Simulation summary

In the lab, HfN (Fm-3m) shows a shear modulus of 202 GPa (cubic), a Young's modulus of 530 GPa (fcc), a C11 of 679 GPa (rock salt) and a C12 of 119 GPa (rock salt). According to PW91, rock-salt HfN has a density of states within about 0.2 eV of the Fermi level of 0.311 states/eV per atom, a mean Fermi velocity of 10.69 10⁵ m/s, a shear modulus (Hill average) of 158.5 GPa, a Young's modulus (Hill average) of 398.2 GPa, an elastic constant C11 of 591.8 GPa and an elastic constant C12 of 112.5 GPa. At the DFT-r2SCAN level, NaCu2 in No. 227 (in the unit cell of NaPt2) shows a density of states within about 0.2 eV of the Fermi level of 0.308 states/eV per atom, a shear modulus (Hill average) of 23.18 GPa, a Young's modulus (Hill average) of 55.75 GPa, an elastic constant C11 of 59.25 GPa, an elastic constant C12 of 17.25 GPa and an elastic constant C44 of 24.76 GPa. According to PBE+D3(BJ), MoReS3Te in No. 156 has a density of states within about 0.2 eV of the Fermi level of 0.356 states/eV per atom. At the DFT-r2SCAN level, PdHfO3 in No. 148 (uniaxial strain ∥ [0001]: +3%) shows a density of states within about 0.2 eV of the Fermi level of 1.032 states/eV per atom, an energy relative to the unstrained cell of 4.375 meV/atom and a uniaxial stress, positive in tension of 3.878 GPa.